Computed values

Calculations on In2Ba2O5 [I4/mmm] with DFT-PBE yield an E_f of -2.0 eV per atom.

Calculations on SbInS2Te [Imm2] with DFT-PBEsol (remark: doubtful: it includes the strain energy of another functional's geometry) yield an E_f of -0.1 eV per atom.

Calculations on ordered Hf0.5Zr0.5O2 [R-3m] with MACE-MPA-0 (machine-learned potential) yield an E_f of -3.6 eV per atom.

With DFT-r2SCAN, we obtain for skutterudite NiAs3 (remark: doubtful: it includes the strain energy of another functional's geometry) an E_f of -0.2 eV per atom.

Calculations on Nb4NaO5F [P4/mmm] with DFT-r2SCAN yield an E_f of -2.5 eV per atom.

Calculations on PtHfS4 [P2/m] with PET-OMat-S+D3(BJ) (machine-learned potential) yield an E_f of -1.0 eV per atom.

With DFT-r2SCAN, we obtain for Hf3Sr2BaO9 [P4/mmm] (remark: doubtful: it includes the strain energy of another functional's geometry) an E_f of -3.7 eV per atom.

With DFT-PBE, we obtain for PtIrSi2 [Pmn2_1] an E_f of -0.7 eV per atom.

Calculations on ordered WS1.5Se0.5 [P-6m2] with optB88-vdW (remark: doubtful: it includes the strain energy of another functional's geometry) yield an E_f of -1.0 eV per atom.

Calculations on MnRb6O4 [P6_3mc] with DFT-PBEsol (remark: not the ground state) yield an E_f of -1.1 eV per atom.

Calculations on Nb2TaC3 [P-3m1] with DFT-PBE yield an E_f of -0.6 eV per atom.

As measured, Al2O3 (R-3c) has a formation enthalpy of -1675.7 kJ/mol, or -3.4735 eV/atom (rhombohedral, 298 K). With DFT-PBE, we obtain for alpha-Al2O3 [R-3c] an E_f of -3.0 eV per atom.

Calculations on Ru3NaSi2 [P6/mmm] with DFT-PBEsol yield an E_f of 0.0 eV per atom.

Calculations on ordered PbGe0.5Si0.5O4 [Pmmm] with DFT-PBEsol yield an E_f of -1.3 eV per atom.

With DFT-PBEsol, we obtain for Ga2CaC2 [P2/m] an E_f of 0.5 eV per atom.

With DFT-PBEsol, we obtain for CrWN2 [P3m1] an E_f of -0.4 eV per atom.

With DFT (LDA), we obtain for Sb4S3Te3 [C2/m] an E_f of -0.2 eV per atom.

With MACE-MPA-0 (machine-learned potential), we obtain for BeCdSeTe [P3m1] an E_f of -0.4 eV per atom.

With DFT-PBE, we obtain for ordered ReS0.5Se1.5 [P3m1] (remark: doubtful: it includes the strain energy of another functional's geometry) an E_f of -0.1 eV per atom.

Calculations on HfTaNbSi6 [P2] with PBE+rVV10L (remark: doubtful: it includes the strain energy of another functional's geometry) yield an E_f of -0.6 eV per atom.

With PET-OMAD-S+D3(BJ) (machine-learned potential), we obtain for SnHfSSe3 [P3m1] an E_f of -0.9 eV per atom.

With SCAN, we obtain for SiGe [P3m1] an E_f of 0.0 eV per atom.

With DFT-PBEsol, we obtain for GaAuOS [P3m1] an E_f of -0.4 eV per atom.

With DFT-PBE, we obtain for Nb5C6 [P63/mcm] (remark: doubtful: it includes the strain energy of another functional's geometry) an E_f of -0.1 eV per atom.